Computed values

| Compound | Symmetry | Case | Method | Calculated band gap [eV] |
|---|---|---|---|---|
| Ta2CN | P-6m2 | - | MS1 | 0.00 |
| IrRh3P8 | P1 | - | evGW0@r2SCAN | 1.06 |
| Pb5SSe2Te2 | Immm | - | WC | 0.33 |
| Ni5Si | P-62m | (10-10) surface, 7.3 Å thick layer | HSE06 | 0.00 |
| Pt4PdAu | P4/mmm | (110) surface, 7.9 Å film | vdW-DF2 | 0.00 |
| SbGaSe2Te | Pm | ultrathin sheet, 2 layers thick | HSE06+D3 | 0.60 |
| Ba4H4Se4I3Br | Cm | - | MS-PBEl | 3.77 |
| SrAuIn | Pnma | - | LDA | 0.00 |
| Ga3Al2P3Sb2 | Imm2 | (100) surface, 8.1 Å thick layer | HISS | 1.87 |
| Sr3In4Al2 | C2/m | (010) surface, 9.7 Å thick layer | PBEsol | 0.00 |
| YRh2Zn2 | P4/mbm | (100) surface, 10.8 Å thick layer | HSE06 | 0.00 |
| Rb2NaRhBr6 | P-3m1 | (11-20) surface, 11.0 Å thick layer | HSE06 | 2.87 |